Simulation summary

[AM05] ordered In0.75Ga0.25As0.5Sb0.5 (R3m), As_{In}^{0} defect (next to 3 As and 1 Sb), 32-atom supercell, elemental reference states (remark: doubtful: it includes the strain energy of another functional's geometry): E_f = 1.50 eV
[r2SCAN] HfSnO4 (P-421m), V_{Hf}^{0} defect, supercell size: 48 atoms: cell spin magnetic moment = 3.996 μB, highest spin magnetic moment among all atomic sites = 0.598 μB
[SevenNet-0 (machine-learned potential)] ordered Si0.5Ge1.5N2O (P1): bulk modulus = 84 GPa
[PBE] Hf4Al2CN (P-3m1), C_{N}^{0} defect, 32-atom supercell, elemental reference states: E_f = 1.23 eV
[HSE06@PBE] wolframite-type MgWO4 (P2/c), (001) surface, 4.9 Å film: E_vac − E_CBM = 2.63 eV
[PBEsol] LaBiOSe2(100) slab (P4/nmm), 6.2 Å thick: average distance from each atom to its closest neighbor = 2.535 Å, z_max − z_min of the slab's atomic positions = 4.208 Å, minimum distance between any two atoms = 2.237 Å
[MACE-MPA-0 (machine-learned potential)] PbSn4Se5 (I4/mmm): bulk modulus = 47 GPa
[PBEsol] CeAs (Fm-3m), neutral Ce vacancy, 32-atom cell (remark: doubtful): cell spin magnetic moment = 7.872 μB
[PET-OMat-S+D3(BJ) (machine-learned potential)] ordered In0.8Al0.2As (I-4m2): formation energy = -0.20 eV per atom
[PBE] MgZn3O4, (010) film, about 8 Å thick ({110} on the underlying tetragonal axes), with Cu for the outermost Zn: electron work function = 6.12 eV
[r2SCAN] NiSi(100) slab (Pmmn), 10.4 Å thick: electron work function = 4.74 eV [measured: NiSi (Pnma): work function 4.82 eV]
[GFN1-xTB (tight binding)] ordered In0.8Al0.2P (R3m): bulk modulus = 68 GPa
[PBEsol] CoPd(11-20) slab (P-6m2), 5.3 Å thick: surface energy per unit area = 2.12 J/m2
[PBE+D3(BJ)] ordered ZrBr2.5Cl1.5 (P1): volume per atom = 30.8 Å³ per atom
[PBEsol] Nd2CuO4(100) slab (I4/mmm), 3.9 Å thick: average distance from each atom to its closest neighbor = 2.075 Å, z_max − z_min of the slab's atomic positions = 2.042 Å, minimum distance between any two atoms = 1.949 Å
[LDA] NaTl, thin (110)-oriented layer, t ≈ 8 Å, outermost Na atoms replaced with La: electron work function = 3.47 eV
[LDA (VWN)] InGaAl2Sb4 (Cm), Te substituting for Sb (next to 3 Al and 1 In), 25% Te: calculated energy gap between occupied and unoccupied states = 0.000 eV
[LDA] Ba2CaPbZr4O12 (I4/mmm): volume per atom = 13.8 Å³ per atom
[HSE06+D3(BJ)] InGa2As2Sb (P3m1), (11-20) surface, 8.5 Å film (remark: doubtful: the k-points may have missed a band edge, or a crossing of bands): E_vac − E_CBM = 3.62 eV
[PBEsol] cubic ZrC(001) slab, 18.8 Å thick: calculated electronic band gap = 0.00 eV
[PBE] PdCuSiGe3 (R3m): ρ_calc = 6.571 g cm⁻³, average distance from each atom to its closest neighbor = 2.510 Å, lattice parameter a = 4.263 Å, c lattice constant = 20.04 Å, average distance d_avg from Si to the 4 nearest atoms = 2.552 Å, average distance d_avg from Ge to the 4 nearest atoms = 2.585 Å
[PBEsol] AgIn, (100) film, about 7 Å thick (on the ordered crystal's own axes), with Al for the outermost In: electron work function = 4.50 eV
[PET-MAD-S 1.6 (machine-learned potential)] GaAlNP(11-20) slab (R3m), 6.9 Å thick: surface energy per unit area = 0.58 J/m2
[MACE-MPA-0 (machine-learned potential)] Pd4Ni2SnGe2 (Pm): GH = 39.32 GPa, Young's modulus (Voigt–Reuss–Hill average) = 108.0 GPa, ω_max(Γ) of the simulation cell = 257.4 1/cm, isotropic Poisson ratio (VRH) = 0.374, aggregate compressional wave velocity VP = 4.450 km/s, polycrystalline shear wave velocity = 1.997 km/s
[PET-OMat-S (machine-learned potential)] ordered LiTa0.5Nb0.5O3 (Amm2), V_{Li}^{0} defect, 30-atom supercell, elemental reference states: E_f = 4.51 eV
[PBE+D3(BJ)] Sb2S3 (C2/m), S_{Sb}^{0} defect (3-fold site), supercell size: 30 atoms: cell spin magnetic moment = 1 μB, highest spin magnetic moment among all atomic sites = 0.210 μB
[MACE-MPA-0 (machine-learned potential)] HfTiNbN3 (Imm2): volume per atom = 10.8 Å³ per atom
[MACE-MPA-0+D3(BJ) (machine-learned potential)] W2MoS6 (Cm): formation energy = -0.97 eV per atom
[rVV10] VMo3Te8 (Pm): density of electronic states g(E) within roughly 0.4 eV on either side of the Fermi level = 0.443 states/eV per atom
[PBEsol] tetragonal γ-LiAlO2(001) slab, 11.0 Å thick: surface energy per unit area = 1.70 J/m2
[HSEsol] w-AlN, Sn_{Al} defect, site fraction 1/18: calculated maximum bandgap in the neighbourhood of the Fermi energy = 3.353 eV, calculated energy gap between occupied and unoccupied states = 0.523 eV, cell spin magnetic moment = 0.981 μB, highest spin magnetic moment among all atomic sites = 0.193 μB [measured: undoped AlN (adamantine, P63mc): band gap 6.2 eV (300 K)]
[HSE03] Ba2MnO3 (C2/c), (001) surface, 19.0 Å film (remark: not the ground state): calculated electronic band gap = 1.70 eV